Calculated properties

compound; symmetry; system; theory; true tensile stress (at 15% tensile strain) [GPa]; true tensile stress (at 17.5% tensile strain) [GPa]
W; Im-3m, No. 229; ordered substitutional alloy with Mg occupying 1/16 of the W sites, charge-neutral W15Mg cell with Pm-3m symmetry, uniaxial tensile loading along [100], all other stress components relaxed to zero; GGA-PBEsol; 26.0; 25.1